Task: estimate the DFT-PBEsol result for Ca2TiGeN4 (I-4) (-1% uniaxial strain along [100]).
Answer: mean atomic volume 13.5 Å^3/atom

Task: estimate the PET-OMat-S (machine-learned potential) result for CuPt-ordered In0.5Al0.5P.
Answer: mean atomic volume 23.5 Å^3/atom